diamond cubic Si [Fd-3m], N on Si's site next to Sn on Si's site, charge +1, C3v symmetry, local vibrational mode: the only one, 2-fold degenerate by DFT-r2SCAN (remark: may depend on the cell's size and k-points) → harmonic wavenumber 525 cm-1
quartz (O<sub>2</sub>Si) [P3<sub>2</sub>21], pair made of an interstitial H atom and B incorporated on the Si sublattice (H<sub>i</sub>–B<sub>Si</sub>), charge 0, C1 symmetry, local vibrational mode: the 7th highest of 7, in a phonon gap by DFT-r2SCAN (remark: its lab check passed, but had no case like this; may lie within the host's longitudinal optical band) → harmonic wavenumber 907 cm-1, harmonic wavenumber (¹⁰B in place of ¹¹B at the defect's B) 914 cm-1